DFT results

Q: What does DFT (r2SCAN) give for Sc6GeSb2Se3 [C2/m]?
A: The CIE L* is 68, the CIELAB a* is 0.00, the b* (CIELAB color) is 1 and the chroma in the CIE L*a*b* colour space is 1.

Task: estimate the DFT (r2SCAN) result for Pt4GeSi [P4/mmm].
Answer: CIE L* 82, CIELAB a* 0.00, b* (CIELAB color) 7 and chroma in the CIE L*a*b* colour space 7

Q: What does DFT (r2SCAN) give for Co4GaS8 [F-43m]?
A: The CIE L* is 70, the CIELAB a* is -2, the b* (CIELAB color) is 4 and the chroma in the CIE L*a*b* colour space is 4.

Q: What does DFT (r2SCAN) give for HfTaNiP [P21/m]?
A: The CIE L* is 73, the CIELAB a* is 3, the b* (CIELAB color) is 1 and the chroma in the CIE L*a*b* colour space is 3.

Q: What does DFT (r2SCAN) give for YMg5Sn6 [C2/m]?
A: The CIE L* is 85, the CIELAB a* is 0.00, the b* (CIELAB color) is -2 and the chroma in the CIE L*a*b* colour space is 2.

Q: What does DFT (r2SCAN) give for Mg5NiZn4 [P4/mmm]?
A: The CIE L* is 92, the CIELAB a* is 0.00, the b* (CIELAB color) is 2 and the chroma in the CIE L*a*b* colour space is 2.

Task: estimate the DFT (r2SCAN) result for Sc3Pd12Al [P4/mmm].
Answer: CIE L* 81, CIELAB a* -2, b* (CIELAB color) -8 and chroma in the CIE L*a*b* colour space 8

Task: estimate the DFT (r2SCAN) result for Dy3Rh3Ga8 [Immm].
Answer: CIE L* 77, CIELAB a* 2, b* (CIELAB color) 1 and chroma in the CIE L*a*b* colour space 2